FePd$_{2}$Au intermetallic (space group P4/mmm), (110)-oriented surface, slab thickness = 5.9 Å
functional: PBEsol
mean nearest-neighbour (NN) spacing: 2.608 angstrom
distance between the top and bottom atomic planes of the slab: 4.081 angstrom
minimum distance between any two atoms: 2.501 angstrom

Ru6CuRhAl16 (space group C2/m)
functional: optB86b-vdW
remark: doubtful: it includes the strain energy of another functional's geometry
ΔH$_{f}$: -0.59 eV/atom

Pt7Ni4 (space group P-1), (100) surface, 13.6 Å film
functional: r2SCAN
remark: doubtful
electron work function: 5.13 eV

Sr$_{2}$Mg$_{4}$InGa$_{3}$ intermetallic (space group P-4m2), neutral indium on the gallium site (4-fold site), vs. pure elements, 30 atoms/cell
functional: LDA
remark: doubtful: it includes the strain energy of another functional's geometry
energy of formation: -0.23 eV

Hf$_{3}$S$_{2}$SeTe$_{3}$, sheet
functional: PBEsol
remark: doubtful
electron work function: 4.71 eV

TiTaRu$_{2}$ intermetallic (space group Cmmm), nickel on the ruthenium site (site 1 of 2), 1 of 12 replaced
functional: HSE06
D(E) averaged from about 0.4 eV below to about 0.4 eV above E$_{F}$: 0.392 states/eV per atom

AcSCl (space group F-43m), (110) surface, 12.3 Å film
functional: HSE06
surface energy: 0.46 J/m²

WAl3 (space group Pmm2), Ta substituting for W, 1 in 8
functional: PET-OMat-S (machine-learned potential)
ΔE$_{sub}$: -0.35 eV